LDA gives the sphalerite ZnTe (110) surface (13.1 Å film) a surface formation energy of 0.5 J m-2. Experiment gives it a surface energy of 0.56 J/m² ((110) face, fracture energy, fracture experiments). MACE-MPA-0 (machine-learned potential) predicts that the HgGeSb2 (11-20) surface (R3m, #160) (9.0 Å film) has a surface formation energy of 0.2 J m-2. r²SCAN predicts that the Ti2ZrCN2 (110) surface (I4/mmm, #139) (6.6 Å film) has a surface formation energy of 1.3 J m-2. PBE+D3(BJ) gives the wurtzite GaAs (10-10) surface (P63mc, #186) (13.9 Å film) (remark: doubtful: it includes the strain energy of another functional's geometry) a surface formation energy of 0.7 J m-2. In the lab, GaAs (F-43m) shows a surface energy of 0.73 J/m² (single crystal, (110) face, indentation bend fracture).